First-principles data

Within r2SCAN meta-GGA, Li substituting for Ga (site 1 of 2) in monoclinic Ga2S3 [Cc] (1 in 24) is found to have a length of lattice vector a of 11.30 Å, a b lattice parameter of 6.433 Å, a cell length c of 7.001 Å, a ⟨dNN⟩ (dopant site, 4-fold coordination) of 2.392 Å and a lattice volume change on a per-atom basis of -0.320 %.
Ba2CdZnO2S2(11-20) [P3m1] (d_slab = 8.2 Å) was studied in HSE06 hybrid DFT, where its surface energy γ equals 0.47 J/m².
Within r2SCAN meta-GGA, the Vac_Sb^{0} defect (10-fold site) in Au3In4Sb2 [P3m1] (supercell size: 36 atoms, reference: pure elements) (remark: doubtful) is found to have an E_f of 0.12 eV.
A (010) slab of ScAsTe (about 8 Å thick, orientation given in the ordered crystal's axes, with antimony in place of the outermost arsenic) was studied in HSEsol, where its calculated electronic band gap equals 0.00 eV.
Within DFT-LDA, Au3Ag3Al2(10-10) [P-62m] (d_slab = 18.8 Å) is found to have a calculated electronic band gap of 0.00 eV.
Within v2-sregTM, In2Ga2BAs5(11-20) [R3m] (d_slab = 4.0 Å) is found to have an electron affinity (EA) of 3.74 eV.
Within r2SCAN meta-GGA, Sc2InAlN4(110) [P4mm] (d_slab = 4.5 Å) is found to have an electron affinity (EA) of 2.27 eV.
Within optPBE-vdW, AgCuF6(10-10) [R-3] (d_slab = 4.5 Å) is found to have a net magnetization of 0.00 μB/atom.
Within HSE06 hybrid DFT, tetragonal strontium cobalt tungstate(100) (d_slab = 8.3 Å) (remark: not the ground state) is found to have a largest local spin magnetic moment μ_spin of 2.647 Bohr magnetons.
The (100) surface of AgIn4 [I4/m] (6.9 Å film) was studied in WC, where its work function Φ equals 4.13 eV.
A two-dimensional crystal of HfSe3 (hafnium triselenide) was studied in r²SCAN+D3(BJ)-ATM, where its calculated largest energy gap near the Fermi level equals 0.811 eV and its calculated electronic gap between occupied and empty levels equals 0.811 eV.
MgLa4Ag2Zn [C2/m] was studied in r²SCAN+D4, where its electronic DOS in a window of about ±0.4 eV centered on the Fermi energy equals 1.012 states/eV per atom.
Within HISS, TlHBr2(100) [I4/mcm] (d_slab = 14.7 Å) is found to have a calculated direct band gap of 3.915 eV.
CaInClBr2(100) [Cmcm] (d_slab = 8.5 Å) was studied in r2SCAN meta-GGA, where its IP equals 5.76 eV.
A two-dimensional crystal of PtPdTe3Se [P3m1] (3-layer stack) was studied in GGA-PBEsol, where its electronic DOS in a window of about ±0.2 eV centered on the Fermi energy equals 0.457 states/eV per atom.
Within r2SCAN meta-GGA, SnGe8C [Cm] is found to have a density ρ of 5.522 g/cm^3, an average nearest-neighbor distance of 2.303 Å, a length of lattice vector a of 20.47 Å, a b lattice parameter of 3.911 Å, a cell length c of 5.549 Å and a lattice angle β of the conventional cell of 105.5 deg.
Within r²SCAN+SOC, the Sc_Nb defect in Nb2Zn3Ga [R-3m] (substituted fraction x = 1/8) is found to have an electronic DOS in a window of about ±0.4 eV centered on the Fermi energy of 0.458 states/eV per atom.
Within MS-B86bl, a neutral Sn vacancy in Pt6PdSn [P4/mmm] (32-atom cell, from the pure elements) (remark: doubtful: it includes the strain energy of another functional's geometry) is found to have an E_f of 2.59 eV.
Within vdW-DF-C09, a two-dimensional crystal of Sn2TeSe6 [C2/m] (1-layer-thick film) is found to have an electron affinity (EA) of 5.15 eV.
The Vac_Sc^{0} defect (next to 6 Al, 2 In and 6 Sc) in Sc6InAl5 [Immm] (24-atom host supercell) was studied in r2SCAN meta-GGA, where its average outward breathing displacement of the defect's nearest neighbours equals -0.134 Å and its largest displacement of a host atom equals 0.491 Å.
Within r²SCAN+D3(BJ)-ATM, the (100) surface of Cs2UO4 (caesium uranate) [I4/mmm] (d_slab = 4.4 Å) is found to have a surface energy γ of 0.56 J/m².
Within GGA-PBEsol, Fe8Co2Pd4CuNi [I4/mmm] is found to have an electronic DOS in a window of about ±0.4 eV centered on the Fermi energy of 0.928 states/eV per atom, a spin polarisation in the vicinity of the Fermi level of -47.46 %, a largest local spin magnetic moment μ_spin of 2.704 Bohr magnetons and a ΔE_mix vs. P4/mmm Fe4CoPd2Ni and P4/mmm Fe4CoPd2Cu of -0.874 meV per atom.
Within HISS, LuSeO3F [P2_1/m] is found to have a calculated electronic band gap of 6.21 eV.
Within BEEF-vdW, CuRhCo12Pd2 [Imm2] is found to have a calculated electronic band gap of 0.00 eV.